Computed values

| compound | space group | system | theory | remark | result |
|---|---|---|---|---|---|
| Sn$_{5}$Se$_{7}$ | C2/m, monoclinic | neutral missing Se atom, site 2d at 0 0.5 0.5, Se-rich | r2SCAN+rVV10 | - | unrelaxed formation energy 1.39 eV |
| CsCoCl$_{3}$·2H$_{2}$O | Pcca, orthorhombic | (001) surface, outermost layer 2 H, subsurface 2 Cl | r2SCAN+U | - | moment within spheres of topmost atoms (Co) 2.61 μB |
| alpha-V2O5 | Pmmn | Cl on O's site, site 4e at 0.25 0.1 0.49 | r2SCAN+rVV10 with HSE06 band edges | further charges may be stable | transition level above valence band (+1/0) 2.76 eV; transition level below conduction band (+1/0) 0.50 eV |
| HoTaO4 | C2/c | Cl on O's site, site 8f at 0.16 0.29 0.66 | r2SCAN with HSE06 band edges | further charges may be stable | emission width at 300 K (hole capture at charge 0) 0.67 eV |
| D023 hafnium trialuminide | - | (101) surface, outermost layer a half layer of Al, subsurface Al, Al and Hf | DFT (r2SCAN) | - | work function 4.45 eV |
| LaCuHf$_{2}$N$_{4}$ | Cmcm, orthorhombic | interstitial H, in the growth that favours it most | r2SCAN with HSE06 band edges | - | formation energy with Fermi level at valence band top (charge +1) 0.33 eV; formation energy with Fermi level at valence band top (charge 0) 1.33 eV; formation energy with Fermi level at valence band top (charge -1) 2.95 eV |
| TaVO$_{5}$ | Pnma, orthorhombic | (101) surface, outermost layer O, subsurface 2 O and V, from the bulk band edges | hybrid DFT (HSE06) | - | ionization energy 10.33 eV |
| Hg$_{3}$Te$_{2}$Se | Imm2, orthorhombic | (011) surface, outermost layer a half layer of Hg, subsurface Te | r2SCAN+rVV10 | - | work function 5.24 eV |
| SrSiO3 | Pm-3m | (211) surface, ending in half a plane of O over SrSiO, from the bulk band edges | hybrid DFT (HSE06) | - | ionization energy 7.09 eV |
| ZnMnO3 | R-3 | (0001) surface, ending in Zn over 3 O, from the bulk band edges | r2SCAN+U | - | ionization energy 6.41 eV |
| CsLiCdP$_{2}$O$_{7}$ | Pmc2$_{1}$, orthorhombic | (110) surface, outermost layer 2 Cs, subsurface O | DFT (r2SCAN) | - | surface energy 0.48 J/m2 |
| Bi$_{3}$(TeO$_{6}$)(BO$_{3}$) | P6$_{3}$, hexagonal | missing Te atom | r2SCAN with HSE06 band edges | - | transition level above valence band (-4/-6) 1.93 eV; transition level below conduction band (-4/-6) 2.10 eV |